First-principles data

compound & space group & case & method & remark & result \\
\hline
CCCHCC* dissociation to CCCCC* and H* on the Al/Co-terminated CoAl(110) surface at a preadsorbed I coverage of 3.3 nm⁻² & - & A = 0.91 nm² & rev-vdW-DF2 & - & r(C···H) of the scissile bond in the transition structure 1.49 Å; ν_imag of the transition state (magnitude, slab frozen) 1201 cm⁻¹; net Bader charge on the adsorbate in the activated complex -2.08 e; ΔZPE‡ (forward) -0.20 eV \\
reaction Ru(Me-amd)2(CO)2* → Ru(Me-amd)2(CO)* + CO* on Ru(10-15) precovered with 5.9 Al per nm² & - & 1.69 nm² cell, Me-amd: N,N'-dimethylacetamidinate & optB88-vdW//rev-vdW-DF2 & the same calculation in rev-vdW-DF2 missed its lab check on clean surfaces' barriers; only an estimate, as no saddle converged; further bonds break past the saddle & Ea from the adsorbed reactant 0.39 eV; apparent activation energy relative to the gas-phase reactant -3.86 eV \\
InGaZnO4 & P2/m & Mg on Zn's site next to a vacancy of Zn, with its cations ordered, net spin 1 μB at charge -1 and 0 μB at charge -2 & DD-r²SCAN & one charge is never the lowest (negative U); such values missed their lab check & PL FWHM (0 K, electron capture, initial charge -1) 0.50 eV \\
Mg3CdTe4 & P-43m & Nb on Mg's site, an ordered alloy & r²SCAN+rVV10 with HSE06 band edges & such peaks were too low in GaN & peak emission energy Eem for hole capture at charge 0 (if radiative) 1.65 eV \\